Calculated properties

InGaZnO4 with an amorphous structure, O vacancy (charge +1; the missing O was bonded to 2 Ga and 2 Zn; nearest metals Ga at 1.6 Å, Zn at 1.9 Å, Zn at 2.4 Å, Ga at 2.4 Å and Zn at 3.5 Å); LAK on r²SCAN geometries (remark: not checked against measurements; a learned potential made the glass; this form is never the stable one in HSE06); square root of the second central moment of the full EPR spectrum due to In, Ga and H hyperfine interactions: 44.3 mT; rms EPR linewidth ΔB_rms (whole pattern, In, Ga and H hyperfine structure, top-contributing nucleus left out): 3.3 mT; participation ratio P of the spin distribution (~170-atom cell, whole cell = 1): 0.052